compound, space group, theory, remark, magnetic moment [μB/atom], expt.
hexagonal Sc2CBr, P6_3/mmc, DFT-r2SCAN, -, 0.0, -
orthorhombic RbGe3As3, Pnma, r²SCAN+rVV10, -, 0.0, -
Bi2Sn2PoTe4, P-3m1, optB86b-vdW, -, 0.0, -
SrAg2Sn2, I4/mmm, DFT-r2SCAN, -, 0.0, -
trigonal Pb2Sb2Te5, P-3m1, r²SCAN+rVV10, -, 0.0, -
trigonal Ba2CaLaSb3, P3c1, r²SCAN+rVV10, -, 0.0, -
tetragonal Pd5ZnSe, P4/mmm, r²SCAN+rVV10, -, 0.0, -
cubic KWO3, Pm-3m, DFT-r2SCAN, -, 0.0, -
trigonal PbMgSb2I4, P3m1, r²SCAN+rVV10, -, 0.0, -
NdZn2, Imma, DFT-r2SCAN, 4f moments left out, 0.0, saturation moment per atom 0.607 μB (KHg2 type)
cubic Cs3NaTiO4, P2_13, DFT-r2SCAN, -, 0.0, -
orthorhombic TlIn3I2Br2, Pmm2, r²SCAN+rVV10, -, 0.0, -